Computed values

greenockite (CdS); LDA; computed band gap 1.03 eV [measured: band gap = 2.41 eV]
TiS3 (space group P21/m), on the r2SCAN+rVV10 structure; G₀W₀@r²SCAN; computed band gap 1.12 eV [measured: band gap = 1.3 eV]
orthorhombic I, geometry from r2SCAN plus rVV10 nonlocal correlation; G₀W₀@HSE06; computed band gap 2.20 eV [measured: band gap = 1.24 eV]
olivine Tm2ZnS4; PBE+D3 (remark: 4f levels left out); computed band gap 2.32 eV [measured: band gap = 3.6 eV (olivine type)]
B20 MnSi (space group P213); HSE06; computed band gap 0.00 eV [measured: band gap = 0 eV (a metal, no gap)]
AgAsSe2 (space group R-3m), on the r2SCAN structure; DD-RSH-CAM with spin-orbit coupling; computed band gap 0.28 eV [measured: AgAsSe2 (rocksalt (B1), Fm-3m): band gap = 0.9 eV]
La4FeSb2S10 (space group Pbcm, No. 57); PBE+D3; computed band gap 0.08 eV [measured: La4FeSb2S10 (phase not stated): optical gap = 1.0 eV]
iridarsenite (IrAs2), single point on the r2SCAN geometry; DD-r²SCANH with spin-orbit coupling; computed band gap 1.12 eV [measured: optical gap = 1.0 eV (298 K, approximate)]